First-principles data

Within r2SCAN, the silicon–yttrium complex (Si$_{Ge}$–Y$_{Ge}$) in α-quartz germanium dioxide (P3$_{1}$21, #152) (charge -1, C1 symmetry, local vibrational mode: the 6th highest of 7, in a phonon gap) (remark: the structure may be metastable in r2SCAN) is found to have a polar angle θ of the displacement relative to c (defect Si) of 54 deg.

C on Si's site next to Cl on C's site in 4H-SiC (P63mc) (on the hexagonal site of C and the quasi-cubic site of Si, net spin 1 μB at charge 0 and 0 μB at charge -1) was studied in DD-r2SCAN (remark: the same atoms are lower as another defect; depends on the cell's size; such values missed their lab check), where its optical ionization energy (vertical) for electron detrapping from charge -1 equals 1.00 eV and its classical (Franck-Condon) emission energy for radiative hole capture at charge -1 equals 2.50 eV.

the reaction HCOOH* → CHOH* + O* on Ru(10-15) precovered with 1.8 acac per nm² (1.69 nm² cell, acac: acetylacetonate) was studied in rev-vdW-DF2 (remark: not checked against measurements), where its energy change of the surface reaction, each species adsorbed on its own equals -0.65 eV.

the Ni(CH$_{2}$CHCH$_{2}$)$_{2}$ adsorbate on a Ni/Si-terminated NiSi(010) slab (bulk axes b < a < c) was studied in detailed balance with unit sticking on RPBE//rev-vdW-DF2 (remark: the same calculation in rev-vdW-DF2 missed its lab check on binding energies; some starts fell apart, so it may be short-lived), where its log10(k$_{d}$/s⁻¹) for desorption at 200 °C equals 1.5, its log10(k$_{d}$/s⁻¹) for desorption at 300 °C equals 4.6 and its log10(k$_{d}$/s⁻¹) for desorption at 400 °C equals 6.7.

An N atom (bonded to 4 Ga at 1.91 to 1.97 Å; 2.4 Å from the defect's centre; 0.9 Å into the Al0.25Ga0.75N from the interface at the Ga face (0001) of GaN) at interstitial H (charge -1; 2.3 Å into the Al0.25Ga0.75N from the interface at the Ga face (0001) of GaN) in a stack of pseudomorphic Al$_{0.25}$Ga$_{0.75}$N layer on a GaN(0001) substrate was studied in r2SCAN ΔSCF on HSE06 geometries (remark: atoms' shifts narrowly missed their lab check; one small model of the interface; the alloy is an ordered stand-in; includes this model's interface dipole), where its shift in the nitrogen 1s core-electron binding energy from its mean inside the pristine GaN equals -0.71 eV.

Au on Ti's site in tetragonal SrTiO3 (I4/mcm) (net spin 1 μB at charge 0 and 0 μB at charge -1) was studied in HISS (remark: one charge is never the lowest (negative U); depends on the cell's size; may include a distortion of the host itself; this method missed its lab check), where its (-/0) charge transition level above the VBM equals 2.17 eV and its (-/0) charge transition level below the CBM equals 1.89 eV.

the aqueous cleavage of the Hf-O bond of Hf(OH)3-OHf(OH)3 (a cluster model of HfO2) by HF (3 further explicit waters, etchant at 1 mol/L, an alternative to the lowest path found, a path on which the metal first binds the new group) was studied in ωB97M-V/C-PCM//B3LYP-D4 (remark: this method missed its lab check; the metal has fewer neighbors than in many solids, so may react far more easily than its film; the metal may hold too few waters; ωB97M-V's barriers on metals are below measured ones; forms with a further bridge, which can be much lower, were left out), where its ΔG‡(25 °C, largest rise from reactants or any earlier minimum) equals 69.4 kJ/mol.

initially bare Rh(100), after adsorbing 7.0 N per nm² (1.15 nm² cell) was studied in r2SCAN+rVV10 (remark: its electronic state is in doubt; r2SCAN+rVV10's magnetism here may be an artefact; this method missed its lab check on level shifts), where its φ equals 5.46 eV and its Δφ vs. the unmodified surface equals 0.26 eV.

The carbon–germanium complex (C$_{O}$–Ge$_{Al}$) in corundum (alumina) (charge 0, spin 1/2, about C1 symmetry, nucleus: Al with 5 O at 1.85 to 2.03 Å and 1 C at 2.00 Å, 2.0 Å from the atom with the most spin) was studied in HSE06, where its quadrupole coupling constant C$_{Q}$(²⁷Al) equals -10.7 MHz, its nuclear quadrupole coupling asymmetry η equals 0.21, its net unpaired spin inside the atomic Voronoi polyhedron equals 0.022 electrons, its s contribution to the site's PAW-sphere spin magnetisation equals 0.003 electrons, its p contribution to the site's PAW-sphere spin magnetisation equals 0.006 electrons and its d-orbital spin population in the atom's PAW sphere equals 0.005 electrons.

Within binary-encounter-Bethe (BEB) theory on Hartree-Fock orbitals with an ωB97M-V threshold, gaseous As(NCO)3 (name: tris(isocyanato)arsine) (remark: this method missed its lab check) is found to have a peak total electron-impact ionisation cross-section of 14.2 Å².

Within HISS, a regular As-As bond with added NH near the interface of Al2O3 on As-terminated GaAs(001) (1.0 Å into the GaAs from interface 1, the upper As-terminated (001) face of GaAs against Al2O3) (remark: one site in one model; a lower structure may be missing; the passivant doesn't stay bonded at the defect; includes a wider rearrangement of the stack; the same calculation in HSE06 missed its lab check) is found to have a -1/-2 trap level above the GaAs valence band edge of 0.40 eV.

the first intermediate in the aqueous cleavage of the Si-O bond of SiF3-OSi(OH)3 (a cluster model of SiO2) by water (helped by acetic acid) (3 further explicit waters, etchant at 1 mol/L, associative path; at this point: adduct) was studied in ωB97M-V/SMD//B3LYP-D4, where its Wiberg bond order between the central Si and the leaving O equals 0.70, its central Si atomic charge (IAO) equals 2.05 e and its IAO-derived partial atomic charge on the O being displaced equals -1.03 e.

Within r2SCAN, oxygen vacancy near the interface of silicon (001) with HfSiO$_{4}$ (0.9 Å into the amorphous HfSiO4 from interface 1, the upper (001) face of Si against HfSiO4, total charge +1, reaction: among the atoms of Si-H-Si, a step that breaks Si-H and forms Si-Si, O-Hf and O-H) (remark: one path at one site in one model; a more direct path may be much lower; only H's modes are counted; not checked against measurements) is found to have a zero-point energy correction to the forward activation energy, with hydrogen of -0.060 eV, a forward-barrier shift from zero-point motion with deuterium of -0.042 eV, a ΔZPE of the reverse barrier with hydrogen of -0.149 eV, a zero-point shift of the backward barrier, ²H of -0.105 eV, a ZPE correction to the reaction energy (H) of 0.089 eV and a ΔZPE of reaction for D of 0.063 eV.

Within ωB97M-V/SMD//B3LYP-D4, the Si-Si bond rupture of SiH(OH)-Si under attack by HF$_{2}$⁻ (with NH$_{4}$⁺) in aqueous solution, on an edge of a ten-atom cage of silicon with H caps, as on a (100) face (cluster model) (3 further explicit waters, etchant at 1 mol/L, its parts already together, associative path) (remark: this method missed its lab check) is found to have a ΔE$_{el}$(separated reactants → product complex) of -120.6 kJ/mol.

Random substitution of silicon by zirconium in zirconium disilicide (Cmcm, #63) (11.8 per 100 lattice sites, or 18% of the Si sites) was studied in PBEsol (remark: the lattice partly rebuilt itself on relaxing; a cell changed shape, which a film might not allow), where its ρ$_{calc}$ equals 5.37 g/cm3 and its relative volume difference from the pristine crystal with the same number of sites (uncertain by 0.5 percentage points or more) equals 7.2 %.

A neutral Ga atom on Si's site in clean Si(001)-2×1 (4-dimer supercell) (1.18 nm² cell) was studied in r2SCAN+rVV10 (remark: includes a rearrangement of the surface), where its ⟨d(Ga–host)⟩ for Ga in atomic layer 2 equals 2.46 Å.